Simulation summary

compound, symmetry, method, net magnetization [μ_B/atom]
Nb2Mn3Ga, P63/mmc, PBE, 0.00
Cs2 O9 Ru2, #166, r2SCAN, 0.00
Cr1 P1 Ru1, #189, PBE, 0.29
α-FeO(OH), -, r²SCAN+U, 0.00